Computed values

With r²SCAN, we obtain for the (010) surface of CsRbPdSe2 (Imm2) (11.4 Å film) an ionization energy of 4.01 eV.

With r2SCAN+D3(BJ)-ATM, we obtain for TaSn2S4Se2 (C2/m) a near-Fermi-level density of states (DOS, window half-width ≈ 0.2 eV) of 0.197 states/eV per atom.

Calculations on ScMnSi (Pnma) with PBEsol yield a near-Fermi-level density of states (DOS, window half-width ≈ 0.4 eV) of 0.871 states/eV per atom, a spin polarisation near the Fermi level of -14.34 % and a largest atomic spin magnetic moment of 1.559 μB.

Calculations on V5Pt4Ni (P4/mmm) with PBEsol yield an incompressibility of 261 GPa.

With rev-vdW-DF2, we obtain for Mg2Ni3B (R-3m) a near-Fermi-level density of states (DOS, window half-width ≈ 0.4 eV) of 0.475 states/eV per atom.

Calculations on the point defect Hf_La in LaRh₂P₂ (No. 67) (1 in 6) with r²SCAN yield a near-Fermi-level density of states (DOS, window half-width ≈ 0.4 eV) of 0.478 states/eV per atom.

Calculations on IrRhZnIn (No. 215) with r²SCAN (remark: doubtful) yield a near-Fermi-level density of states (DOS, window half-width ≈ 0.4 eV) of 0.328 states/eV per atom.

With WC, we obtain for the K₂HgCl₄ (010) surface (No. 12) (4.2 Å film) an ionization energy of 6.90 eV.